First-principles data

When gaseous Nb(NtBu)Br3 is calculated with PBE0-D3(BJ), the interatomic distance between the central niobium atom and the nitrogen atom of the ligand is 1.713 angstrom, the interatomic distance between the central niobium atom and the bromine atom of the ligand is 2.440 angstrom, the intrinsic atomic orbital charge on the central Nb is 1.12 e and the q_Bader(Nb), central atom is 2.17 e.